Simulation summary

BEEF-vdW gives PtRu in P4/mmm a volume of 14.8 Å³ per atom.

r²SCAN predicts that Cd$_2$MgSeTe$_3$Zn in Cm has a density of 5.137 g/cm³, a mean distance to the nearest neighbour of 2.649 Å, a lattice constant a of 14.79 Å, a lattice constant b of 4.461 Å, a lattice constant c of 7.717 Å and a β of the conventional cell of 99.73 °.

PET-OMAD-S (machine-learned potential) gives GaInSb$_2$ in P4/nmm an energy of formation of 0.02 eV per atom.

GGA-PBEsol gives S$_3$Sc$_2$SeSn in Cm (remark: doubtful: the gap is so narrow that the bands may be inverted) a hole mass (harmonic mean over directions) of 0.813 m_e.

rVV10 gives Cr$_2$I$_6$Pb in C2/m a lowest optical phonon at the zone centre (negative if imaginary) of -55.17 cm⁻¹.

r2SCAN+D3(BJ) predicts that Mg$_2$Ti$_3$ in R-3m (-1.6% biaxial strain in the (0001) plane) has a volume of 18.0 Å³ per atom.

HSE12s predicts that Na$_2$O$_4$Te in I-42m has a calculated smallest direct gap of 5.294 eV.

rVV10 predicts that AsS$_3$Zn in C2/m (remark: without LO-TO splitting) has a top optical phonon of 384 cm⁻¹.

LDA+SOC gives AlBInP$_3$ in P3m1 (on the lattice of InAlBAs3) (remark: doubtful: the gap is so narrow that the bands may be crossed or inverted) a calculated smallest direct gap of 0.023 eV.

PET-OMat-S (machine-learned potential) predicts that Cl$_6$GeKLi in F-43m (remark: without LO-TO splitting) has a top optical phonon of 304 cm⁻¹.

Hartree-Fock predicts that Cd5S3Se2 in R3m has a calculated smallest direct gap of 7.797 eV.

GGA-PBEsol predicts that Al$_2$Pt$_5$Sc in I4/mmm has a lowest optical phonon at the zone centre (negative if imaginary) of 77.57 cm⁻¹.